Calculated properties

When ZrSiS (P4/nmm) is calculated with GGA-PBE, the elastic constant C33 is 184 GPa, the elastic constant C44 is 84.4 GPa and the elastic constant C66 is 125 GPa.

We ran r²SCAN+rVV10 on LiCrGe2O6 (P21/c) and found that its elastic constant C33 is 183 GPa, its elastic constant C44 is 63.4 GPa and its elastic constant C66 is 72.3 GPa.

When rock-salt LaTe is calculated with SCAN, the elastic constant C33 is 145 GPa, the elastic constant C44 is 9.5 GPa and the elastic constant C66 is 9.5 GPa.

We ran vdW-DF-cx on α-B6O and found that its elastic constant C33 is 455 GPa, its elastic constant C44 is 173 GPa and its elastic constant C66 is 225 GPa.

When CoP (Pnma) is calculated with LDA, the elastic constant C33 is 375 GPa, the elastic constant C44 is 133 GPa and the elastic constant C66 is 138 GPa.

We ran B3LYP on α-WB (I41/amd) and found that its elastic constant C33 is 572 GPa, its elastic constant C44 is 214 GPa and its elastic constant C66 is 237 GPa.

When B2 CoAl is calculated with LDA, the elastic constant C33 is 349 GPa, the elastic constant C44 is 159 GPa and the elastic constant C66 is 159 GPa.

We ran RPBE on wolframite-type MgWO4 and found that its elastic constant C33 is 252 GPa, its elastic constant C44 is 51.7 GPa and its elastic constant C66 is 20.3 GPa.

When Rb2CuCl4 (Cmce) is calculated with revPBE+D3, the elastic constant C33 is 26.9 GPa, the elastic constant C44 is 12.3 GPa and the elastic constant C66 is 3.4 GPa.

We ran GGA-PBEsol on bixbyite Sc2O3 and found that its elastic constant C33 is 280 GPa, its elastic constant C44 is 89.0 GPa and its elastic constant C66 is 89.0 GPa.

When CuAu-type NbIr is calculated with RPBE, the elastic constant C33 is 423 GPa, the elastic constant C44 is 127 GPa and the elastic constant C66 is 47.5 GPa.

When Ta4AlC3 MAX phase is calculated with r²SCAN+D3, the elastic constant C33 is 457 GPa, the elastic constant C44 is 150 GPa and the elastic constant C66 is 179 GPa.